Simulation summary

bare monoclinic HfO2(-111), I atom (in I3Ti; bonded to Ti) of reacted TiI4 (split into I3Ti (on Hf and O) and I (on Hf)), coverage 0.76 per nm²
functional: r2SCAN+rVV10
remark: other products may be lower
I–Ti bond length: 2.64 Å
perpendicular height above the outermost heavy atom of the adsorbate-free substrate: 3.8 Å

hexagonal MoP (space group P6̄m2), vacancy-assisted vanadium migration, at a Mo lattice site with a paired Mo vacancy, rich limits bounded by the pure elements or by spontaneously forming vacancies, no competing compounds included
functional: RPBE on r2SCAN geometries
remark: the same calculation in r2SCAN missed its lab check; diffusion in real samples may be far faster
Ea for diffusion, equilibrium cv, Mo-rich: 5.88 eV
Ea for diffusion, equilibrium cv, P-rich: 4.63 eV

bond cleavage in adsorbed SiFI yielding SiI* + F* on the Mo/Si termination of tetragonal MoSi₂(110)
functional: RPBE//rev-vdW-DF2
remark: only an estimate, as no saddle converged
barrier height from the adsorbed reactant to the transition state: 1.19 eV

cleavage of adsorbed SiH₂I₂ to adsorbed SiHI₂ plus adsorbed H on Ru/Si-terminated CsCl-type RuSi(110) precovered to 6.2 CO per nm², lateral cell area: 0.97 nm²
functional: RPBE//rev-vdW-DF2
remark: it may split as it lands; the reactant is unbound in this method, so this means little
barrier height from the adsorbed reactant to the transition state: 0.56 eV

an N dangling bond (backed by three Ga) with added F near the interface of Al2O3 on GaN(0001), 1.3 Å into the GaN from interface 2, the N face, (000-1), of GaN against Al2O3
functional: HSE06 hybrid DFT
remark: one site in one model; the site was built around H, so may be tight; a lower structure may be missing; the passivant doesn't stay bonded at the defect; the defect moves or rebonds away from this site; its depth differs with its charge; not checked against measurements
binding energy (positive if bound) relative to interstitial F 5.1 Å into the GaN, Fermi level at the CBM of GaN: 1.66 eV

hexagonal GaN (space group P6₃mc), recoiling Ga atom, wurtzite, PKA bonded to 4 N, 192-atom supercell at 0 K, recoil along [-0.7 1 -0.3 0.12], 50° from the nearest bond direction, impact parameter 0.8 Å to the Ga atom 3.1 Å ahead, single trajectory at 35.7 eV recoil energy
functional: HSE06 on r2SCAN geometries
remark: not checked against measurements
excess energy of the relaxed damaged cell over the undamaged cell: 11.77 eV

polar orthorhombic (Pca21) ZrO₂, film constrained in plane to the (101) net of the polar phase, biaxially strained by +1%, in its own energetically favored orientation
functional: HSE06 on r2SCAN+rVV10 geometries
remark: not checked against measurements
energy relative to the polar orthorhombic Pca2_1 film: -0.6 meV per formula unit

AlN(0001) with 75% F coverage relative to the top-layer Al sites, S atom (bonded to H and C, and to Al of the surface; donating an H bond to F) of intact adsorbed EtSH, surface concentration Γ = 1.00 nm⁻²
functional: PBEsol ΔSCF on r2SCAN+rVV10 geometries
remark: not checked against measurements; the slab has an unscreened polarization field; a bond of the surface opens
S 2p3/2 BE shift from S bonded to H and C in ethyl mercaptan vapor: 0.67 eV

LaCl₃ (101̄0) surface, ligand transfer Cl* + HI → I* + HCl, which hands I to a top La atom (originally bonded to 8 Cl), A = 1.96 nm² per surface cell
functional: r2SCAN+rVV10
length of the newly formed I-La bond in the product: 3.32 Å

gaseous W(CO)4(NMe3), name: tetracarbonyl(trimethylamine)tungsten
functional: ωB97M-V without VV10//ωB97X-D3(BJ)
remark: not checked against measurements
static isotropic electronic polarizability α_iso: 23.5 Å^3

elementary step Ta(CH₃O)₄(NH₂)* → Ta(CH₃O)₄(NH)* + H* on the N-terminated (101̄1) surface of ε-phase TaN
functional: harmonic transition-state theory on RPBE//rev-vdW-DF2
remark: a bond is so stretched that an adsorbate may be little more than its pieces
log10(k1/s⁻¹), forward step, T = 200 °C: 6.8
log10(k1/s⁻¹), forward step, T = 300 °C: 8.0
log10(k1/s⁻¹), forward step, T = 400 °C: 8.9

HCl-assisted H₂O₂ oxidation of the Si–H bond in Si(SiH₃)F₂-H in water (Si cluster model), 3 extra explicit H2O, preassociated etchant at 1 mol/L, multistep oxidation
functional: LC-ωPBE-D3(BJ)/SMD//B3LYP-D4
remark: this method missed its lab check
effective activation Gibbs energy at 25 °C (maximum rise above the lowest preceding minimum, reactants included): 120.1 kJ/mol
log10(k_Eyring/s⁻¹) per bond at 25 °C with 1 mol/L pre-associated etchant: -8.2

post-abstraction complex for Al(CH₃)₃ + O → Al(CH₂)(CH₃)₂ + OH (gas phase), multiplicity = 3
functional: ωB97X-D3(BJ)
C-H internuclear distance for the bond broken in going from reactants to products: 3.27 Å
Mayer bond index of the C-H bond that the reaction cleaves: 0.00
oxygen–hydrogen distance for the bond that the reaction forms: 0.96 Å
Mayer bond order (MBO) of the O–H bond created during the reaction: 0.94

polar orthorhombic (Pca21) HfO2 with Ca on 6.25% of the cation sites and compensating vacancies on 3.12% of the O sites, (001) film at -2% biaxial strain, one quasi-random Hf30Ca2O62 cell, lowest unconstrained path found for polarization reversal in 32 formula units
functional: r2SCAN+rVV10
remark: not checked against measurements; the path passes a structure below both polar states
ferroelectric switching barrier: 28.1 meV per formula unit

delafossite CoO₂Pt
functional: r2SCAN meta-GGA
remark: not checked against measurements
ρλ along the a axis at constant λ: 14.7 ×10⁻¹⁶ Ω m²
ρ₀λ product along c (constant mean free path approximation): 33800 ×10⁻¹⁶ Ω m²
direction-averaged ρ₀λ product (constant mean free path approximation): 22.1 ×10⁻¹⁶ Ω m²

clean (111) surface of Cu₂O, C atom (in C2H5; bonded to 2 H and C, and to O of the surface) of reacted GaEt3 (split into C4H10Ga (on O) and C2H5CuO (with CuO from the slab, with no bond to the surface)), surface concentration Γ = 0.81 nm⁻²
functional: r2SCAN ΔSCF on r2SCAN+rVV10 geometries
remark: its lab check passed, but had no case like this; another termination may be more stable; the surface is metastable, as it has a lower form; includes a rearrangement of the slab; other products may be lower
C 1s binding energy (referenced to the vacuum level of the adsorbate-free surface, calibrated to one measured line): 290.99 eV

clean, dimerized Si₀.₅Ge₀.₅(100) with p(2x2) dimer buckling, Cl atom (in Cl3Si; bonded to Si; one of 3 alike) of reacted SiCl4 (split into Cl3Si (on Ge) and Cl (on Si)), surface concentration Γ = 0.82 nm⁻²
functional: HSE06 ΔSCF on r2SCAN+rVV10 geometries
remark: not checked against measurements; one random arrangement of the alloy; other products may be lower
Cl 2p3/2 binding energy minus that of Cl bonded to Si in gaseous SiCl₄: -2.02 eV

the reaction HfH(NH2)CpCl2* → Hf(NH2)CpCl2* + H* on Hf/N-terminated HfN(100)
functional: harmonic transition-state theory on RPBE//rev-vdW-DF2
log10(k1/s⁻¹), forward step, T = 200 °C: 2.9
log10(k1/s⁻¹), forward step, T = 300 °C: 4.6
log10(k1/s⁻¹), forward step, T = 400 °C: 5.9
log10 of the reverse rate coefficient in s⁻¹ per surface site at 300 °C, for unit coverages of the reacting species: 8.7

fluorinated alpha-Al₂O₃(0001), 15.3 F/nm², ligand transfer F* + Al(CH3)3 → CH3* + AlF(CH3)2, which hands CH3 to a top Al atom (originally bonded to 3 O and 3 F; already with 2 CH3 in place of as many F), A = 1.37 nm² per surface cell
functional: RPBE//r2SCAN+rVV10
remark: not checked against measurements
adsorption energy of the reactant in the initial state, negative when bound: 0.27 eV

Ru(0001), with a quarter layer of O in hcp hollows (2×2), N atom (bonded to 2 C and Si) of intact adsorbed SiH3(NEt2), coverage 0.99 per nm²
functional: r2SCAN ΔSCF on r2SCAN+rVV10 geometries
remark: not checked against measurements; at best metastable, as a reacted form is lower
initial-state part of the N 1s shift (relative to N bonded to 2 C and Si in gaseous SiH3(NEt2), after adding the adsorbate-free surface's work function): 1.29 eV

adsorbed atomic Cl on Co/Si-terminated, (100)-oriented CoSi predosed with H to a coverage of 15.4 × 10¹⁴ atoms/cm², lateral cell area: 1.17 nm²
functional: rev-vdW-DF2
remark: this method missed its lab check on clean surfaces
energy of adsorption (negative = exothermic): -2.94 eV
E_ads − E_ads(clean surface), positive if weaker: 0.51 eV

adsorbate-free Cu(111), band of the bend of CH bonded to two C and Ru (mixed with the C-C stretch of CH bonded to two C and Ru; the highest in wavenumber of 6 such; 2 modes per cell) at the reacting site after the step RuCp2 → Ru(C5H5)* + C5H5*, A_cell = 0.9 nm²
functional: DFT (PBEsol)
remark: not checked against measurements; the product may have lower forms
IR band intensity per simulation cell (electric field along the surface normal): 0.0 km/mol

tetragonal Al₃Nb (space group I4/mmm), D0₂₂, [111] uniaxial-stress tension (transverse and shear stresses zero)
functional: r2SCAN meta-GGA
remark: past the first instability in r2SCAN
volume strain εV in tension at ε = 30%: 18.9 %

In-Zn-O in the amorphous phase (In:Zn at. ratio 1:2), O atom (bonded to 1 In and 4 Zn; to 1 In and 3 Zn without the defect; 2.97 Å from the defect) at interstitial H (charge -1; as a hydroxyl; nearest metals Zn at 2.4 Å, In at 2.5 Å, Zn at 2.6 Å, In at 2.7 Å and Zn at 2.7 Å)
functional: HSE06 on r2SCAN geometries
remark: such values missed their lab check; a learned potential made the glass; it may ionize in a larger cell; metals trap two of the electrons, and in HSE06 such forms are almost never as stable as charge +1
C_Q (e²qQ/h) of ¹⁷O: -2.99 MHz